{"formula": "layer of atomic F on the Si-terminated CoSi2(111) surface", "case": "fluorine coverage 10.1 nm⁻²", "xc": "BEEF-vdW on rescaled rev-vdW-DF2 geometries", "remark": "the same calculation in rev-vdW-DF2 missed its lab check on pure metals; the thin clean slab is slightly more stable with its upper planes slid", "mean adsorption energy per F atom (F taken from gaseous HF minus ½ H2, negative if exothermic) [eV]": -1.15}